Computed values

crystal & system & theory & remark & result \\
\hline
surface reaction cyclo[C(C(C)(CH))CCC(CH$_{3}$)(O)CHCH](a) → cyclo[C(C(C)$_{2}$)CCC(CH$_{3}$)(O)CHCH](a) + H(a) on the Ru(10$\bar{1}$1) facet & - & harmonic transition-state theory on rev-vdW-DF2 & this method missed its lab check on barriers & log10 k$_{fwd}$ (s⁻¹) at 200 °C 4.8; log10 k$_{fwd}$ (s⁻¹) at 300 °C 6.3; log10 k$_{fwd}$ (s⁻¹) at 400 °C 7.4; common logarithm of the rate constant of the back reaction in s⁻¹ per site, at 300 °C and unit coverages 7.5 \\
the reaction BH3* → BH2* + H* on Co(0001) & - & harmonic transition-state theory on r²SCAN+rVV10//rev-vdW-DF2 & the same calculation in rev-vdW-DF2 missed its lab check on barriers & log10 k$_{fwd}$ (s⁻¹) at 200 °C 10.7; log10 k$_{fwd}$ (s⁻¹) at 300 °C 11.3; log10 k$_{fwd}$ (s⁻¹) at 400 °C 11.7; common logarithm of the rate constant of the back reaction in s⁻¹ per site, at 300 °C and unit coverages 11.6; log₁₀ of the surface reaction probability per collision from the gas phase at 300 °C 0.0 \\
the reaction AlH2(CH3)* → AlH2* + CH3* on Al/Co-terminated CoAl(110) & - & harmonic transition-state theory on rev-vdW-DF2 & this method missed its lab check on barriers; no saddle, as the path falls straight to the products & log10 k$_{fwd}$ (s⁻¹) at 200 °C -0.1; log10 k$_{fwd}$ (s⁻¹) at 300 °C 1.9; log10 k$_{fwd}$ (s⁻¹) at 400 °C 3.3; common logarithm of the rate constant of the back reaction in s⁻¹ per site, at 300 °C and unit coverages 8.4; log₁₀ of the surface reaction probability per collision from the gas phase at 300 °C 0.0 \\
H-transfer step from adsorbed CH$_{3}$CCH to the Rh(211) surface, CH$_{3}$CCH* → CH$_{2}$CCH* + H* & - & harmonic transition-state theory on optB88-vdW//rev-vdW-DF2 & the same calculation in rev-vdW-DF2 missed its lab check on barriers & log10 k$_{fwd}$ (s⁻¹) at 200 °C 6.8; log10 k$_{fwd}$ (s⁻¹) at 300 °C 7.8; log10 k$_{fwd}$ (s⁻¹) at 400 °C 8.5; common logarithm of the rate constant of the back reaction in s⁻¹ per site, at 300 °C and unit coverages 7.2; log₁₀ of the surface reaction probability per collision from the gas phase at 300 °C 0.0 \\
reaction Mo(Cp)* → Mo(cyclo[CCHCHCHCH])* + H* on Mo/N-terminated β-Mo2N(001) & - & harmonic transition-state theory on RPBE//rev-vdW-DF2 & - & log10 k$_{fwd}$ (s⁻¹) at 200 °C 2.2; log10 k$_{fwd}$ (s⁻¹) at 300 °C 3.9; log10 k$_{fwd}$ (s⁻¹) at 400 °C 5.2; common logarithm of the rate constant of the back reaction in s⁻¹ per site, at 300 °C and unit coverages 7.2 \\
dissociation of adsorbed CH$_{3}$C(CH$_{2}$)NCCH into adsorbed CH$_{3}$C(CH)NCCH and H on the Co/Si-terminated CoSi(100) surface & - & harmonic transition-state theory on RPBE//rev-vdW-DF2 & - & log10 k$_{fwd}$ (s⁻¹) at 200 °C 7.7; log10 k$_{fwd}$ (s⁻¹) at 300 °C 8.7; log10 k$_{fwd}$ (s⁻¹) at 400 °C 9.4; common logarithm of the rate constant of the back reaction in s⁻¹ per site, at 300 °C and unit coverages 8.6 \\
CH$_{2}$C(O)CHC(C)O* + O* → CH$_{2}$C(O)CC(C)O* + OH* on Mo(321) & - & harmonic transition-state theory on rev-vdW-DF2 & this method missed its lab check on barriers & log10 of the forward reaction rate per site in s⁻¹ at unit coverages and 200 °C -3.1; log10 of the forward reaction rate per site in s⁻¹ at unit coverages and 300 °C -0.2; log10 of the forward reaction rate per site in s⁻¹ at unit coverages and 400 °C 1.8; common logarithm of the rate constant of the back reaction in s⁻¹ per site, at 300 °C and unit coverages 5.6 \\
H-transfer step from adsorbed CH$_{4}$ to the W(110) surface, CH$_{4}$* → CH$_{3}$* + H* & - & harmonic transition-state theory on optB88-vdW//rev-vdW-DF2 & the same calculation in rev-vdW-DF2 missed its lab check on barriers & log10 k$_{fwd}$ (s⁻¹) at 200 °C 3.8; log10 k$_{fwd}$ (s⁻¹) at 300 °C 5.0; log10 k$_{fwd}$ (s⁻¹) at 400 °C 5.8; common logarithm of the rate constant of the back reaction in s⁻¹ per site, at 300 °C and unit coverages 1.3; log₁₀ of the surface reaction probability per collision from the gas phase at 300 °C -6.0 \\
the reaction CH3OH* → CH2OH* + H* on Al-terminated RuAl(100) & - & harmonic transition-state theory on optB88-vdW//rev-vdW-DF2 & the same calculation in rev-vdW-DF2 missed its lab check on barriers & log10 k$_{fwd}$ (s⁻¹) at 200 °C -2.3; log10 k$_{fwd}$ (s⁻¹) at 300 °C 0.2; log10 k$_{fwd}$ (s⁻¹) at 400 °C 2.0; common logarithm of the rate constant of the back reaction in s⁻¹ per site, at 300 °C and unit coverages -1.7; log₁₀ of the surface reaction probability per collision from the gas phase at 300 °C -9.4 \\
the reaction CHCCHC* → CCHCC* + H* on Ir(211) & - & harmonic transition-state theory on RPBE//rev-vdW-DF2 & - & log10 k$_{fwd}$ (s⁻¹) at 200 °C 2.6; log10 k$_{fwd}$ (s⁻¹) at 300 °C 4.5; log10 k$_{fwd}$ (s⁻¹) at 400 °C 5.9; common logarithm of the rate constant of the back reaction in s⁻¹ per site, at 300 °C and unit coverages 4.9 \\
the reaction CH2CHC* → CHCHC* + H* on Sc/Si-terminated ScSi(010) (axes c < a < b) & - & harmonic transition-state theory on rev-vdW-DF2 & this method missed its lab check on barriers & log10 k$_{fwd}$ (s⁻¹) at 200 °C 5.2; log10 k$_{fwd}$ (s⁻¹) at 300 °C 6.5; log10 k$_{fwd}$ (s⁻¹) at 400 °C 7.4; common logarithm of the rate constant of the back reaction in s⁻¹ per site, at 300 °C and unit coverages 4.1 \\
reaction Ir(Cp)* → Ir(cyclo[CCHCHCHCH])* + H* on Al/Ir-terminated IrAl(110) & - & harmonic transition-state theory on optB88-vdW//rev-vdW-DF2 & the same calculation in rev-vdW-DF2 missed its lab check on barriers & log10 k$_{fwd}$ (s⁻¹) at 200 °C -0.4; log10 k$_{fwd}$ (s⁻¹) at 300 °C 1.7; log10 k$_{fwd}$ (s⁻¹) at 400 °C 3.2; common logarithm of the rate constant of the back reaction in s⁻¹ per site, at 300 °C and unit coverages 4.4 \\
reaction cyclo[CH2CH2CH2CH2CH2CH]* → cyclo[CH2CH2CH2CH2CHCH]* + H* on Si-terminated C49-TiSi2(021) (axes a < c < b) & - & harmonic transition-state theory on rev-vdW-DF2 & this method missed its lab check on barriers & log10 k$_{fwd}$ (s⁻¹) at 200 °C 0.4; log10 k$_{fwd}$ (s⁻¹) at 300 °C 2.7; log10 k$_{fwd}$ (s⁻¹) at 400 °C 4.2; common logarithm of the rate constant of the back reaction in s⁻¹ per site, at 300 °C and unit coverages 4.1 \\
splitting of chemisorbed CH$_{3}$CH(CH$_{2}$)NC(CH$_{3}$)NCH(CH$_{3}$)CH$_{3}$ into adsorbed CH$_{3}$CH(CH$_{3}$)NC(CH$_{3}$)NC(CH$_{2}$)CH$_{3}$ and a hydrogen adatom on Al-terminated θ-CuAl$_{2}$(001) & - & harmonic transition-state theory on r²SCAN+rVV10//rev-vdW-DF2 & the same calculation in rev-vdW-DF2 missed its lab check on barriers & log10 k$_{fwd}$ (s⁻¹) at 200 °C 4.3; log10 k$_{fwd}$ (s⁻¹) at 300 °C 5.8; log10 k$_{fwd}$ (s⁻¹) at 400 °C 6.9; common logarithm of the rate constant of the back reaction in s⁻¹ per site, at 300 °C and unit coverages 7.5 \\
elementary step *Al(CH$_{3}$CH(CH$_{2}$)CH$_{3}$)2Cl → *Al(CH$_{3}$CH(CH$_{2}$)CH$_{3}$)Cl + *CH$_{3}$CH(CH$_{2}$)CH$_{3}$ over the Al-terminated Al$_{3}$Ti (110) facet & - & harmonic transition-state theory on optB88-vdW//rev-vdW-DF2 & the same calculation in rev-vdW-DF2 missed its lab check on barriers; the saddle has no imaginary mode on a rigid slab & log10 k$_{fwd}$ (s⁻¹) at 200 °C 10.6; log10 k$_{fwd}$ (s⁻¹) at 300 °C 10.9; log10 k$_{fwd}$ (s⁻¹) at 400 °C 11.1; common logarithm of the rate constant of the back reaction in s⁻¹ per site, at 300 °C and unit coverages 8.4; log₁₀ of the surface reaction probability per collision from the gas phase at 300 °C 0.0 \\
TiBr₄(ads) + AlCl₂(ads) → AlBrCl₂(ads) + TiBr₃(ads) on Al-terminated γ-TiAl(110) & - & harmonic transition-state theory on rev-vdW-DF2 & this method missed its lab check on barriers & log10 of the forward reaction rate per site in s⁻¹ at unit coverages and 200 °C 8.6; log10 of the forward reaction rate per site in s⁻¹ at unit coverages and 300 °C 9.2; log10 of the forward reaction rate per site in s⁻¹ at unit coverages and 400 °C 9.7; common logarithm of the rate constant of the back reaction in s⁻¹ per site, at 300 °C and unit coverages 10.5 \\
dissociation of adsorbed Ti(NH$_{3}$)I$_{3}$ into adsorbed Ti(NH$_{2}$)I$_{3}$ and H on the N/Ti-terminated TiN(100) surface & - & harmonic transition-state theory on RPBE//rev-vdW-DF2 & - & log10 k$_{fwd}$ (s⁻¹) at 200 °C 7.3; log10 k$_{fwd}$ (s⁻¹) at 300 °C 8.1; log10 k$_{fwd}$ (s⁻¹) at 400 °C 8.7; common logarithm of the rate constant of the back reaction in s⁻¹ per site, at 300 °C and unit coverages 3.3 \\
the reaction tmm* → CH2C(CH)CH2* + H* on Ru/Si-terminated CsCl-type RuSi(110) & tmm: trimethylenemethane & harmonic transition-state theory on rev-vdW-DF2 & this method missed its lab check on barriers & log10 k$_{fwd}$ (s⁻¹) at 200 °C 2.5; log10 k$_{fwd}$ (s⁻¹) at 300 °C 4.3; log10 k$_{fwd}$ (s⁻¹) at 400 °C 5.5; common logarithm of the rate constant of the back reaction in s⁻¹ per site, at 300 °C and unit coverages 8.3 \\
elementary step SiH$_{3}$N(CH$_{3}$)$_{2}$* → SiH$_{2}$N(CH$_{3}$)$_{2}$* + H* on the Si-terminated (011) surface of PtSi (axes b < a < c) & - & harmonic transition-state theory on RPBE//rev-vdW-DF2 & DFT didn't follow the whole path & log10 k$_{fwd}$ (s⁻¹) at 200 °C 7.3; log10 k$_{fwd}$ (s⁻¹) at 300 °C 8.1; log10 k$_{fwd}$ (s⁻¹) at 400 °C 8.7; common logarithm of the rate constant of the back reaction in s⁻¹ per site, at 300 °C and unit coverages -0.5; log₁₀ of the surface reaction probability per collision from the gas phase at 300 °C -8.0 \\
the reaction SiH3SiHSiH3* → SiH3SiH* + SiH3* on Si-terminated TaSi2(10-12) & - & harmonic transition-state theory on optB88-vdW//rev-vdW-DF2 & the same calculation in rev-vdW-DF2 missed its lab check on barriers; an adsorbate has partly split; the saddle has no imaginary mode on a rigid slab; the saddle is mainly another motion than the bond's breaking; further bonds break past the saddle & log10 k$_{fwd}$ (s⁻¹) at 200 °C 8.9; log10 k$_{fwd}$ (s⁻¹) at 300 °C 9.6; log10 k$_{fwd}$ (s⁻¹) at 400 °C 10.0 \\
the reaction Cu(hfac)(cod)* + H* → Cu(cod)* + Hhfac* on Cu(111) & Hhfac: hexafluoroacetylacetone (enol), cod: 1,5-cyclooctadiene, hfac: hexafluoroacetylacetonate & harmonic transition-state theory on optB88-vdW//rev-vdW-DF2 & the same calculation in rev-vdW-DF2 missed its lab check on barriers; DFT didn't follow the whole path & log10 of the forward reaction rate per site in s⁻¹ at unit coverages and 200 °C 7.7; log10 of the forward reaction rate per site in s⁻¹ at unit coverages and 300 °C 8.9; log10 of the forward reaction rate per site in s⁻¹ at unit coverages and 400 °C 9.7 \\
the reaction MoI3* → MoI2* + I* on Si-terminated Mo3Si(110) & - & harmonic transition-state theory on rev-vdW-DF2 & this method missed its lab check on barriers & log10 k$_{fwd}$ (s⁻¹) at 200 °C 9.5; log10 k$_{fwd}$ (s⁻¹) at 300 °C 9.9; log10 k$_{fwd}$ (s⁻¹) at 400 °C 10.3; common logarithm of the rate constant of the back reaction in s⁻¹ per site, at 300 °C and unit coverages 11.0 \\
CH$_{3}$C(C)CH$_{2}$(ads) → CH$_{3}$CC(ads) + CH$_{2}$(ads) on Al$_{3}$Ta(110) with Al termination & - & harmonic transition-state theory on r²SCAN+rVV10//rev-vdW-DF2 & the same calculation in rev-vdW-DF2 missed its lab check on barriers & log10 k$_{fwd}$ (s⁻¹) at 200 °C 1.6; log10 k$_{fwd}$ (s⁻¹) at 300 °C 3.7; log10 k$_{fwd}$ (s⁻¹) at 400 °C 5.2; common logarithm of the rate constant of the back reaction in s⁻¹ per site, at 300 °C and unit coverages 6.5 \\
dissociation of adsorbed PH$_{3}$ into adsorbed PH$_{2}$ and H on the Al/Rh-terminated RhAl(110) surface & - & harmonic transition-state theory on optB88-vdW//rev-vdW-DF2 & the same calculation in rev-vdW-DF2 missed its lab check on barriers; the saddle is mainly another motion than the bond's breaking & log10 k$_{fwd}$ (s⁻¹) at 200 °C 10.1; log10 k$_{fwd}$ (s⁻¹) at 300 °C 10.4; log10 k$_{fwd}$ (s⁻¹) at 400 °C 10.6; common logarithm of the rate constant of the back reaction in s⁻¹ per site, at 300 °C and unit coverages 6.4; log₁₀ of the surface reaction probability per collision from the gas phase at 300 °C 0.0 \\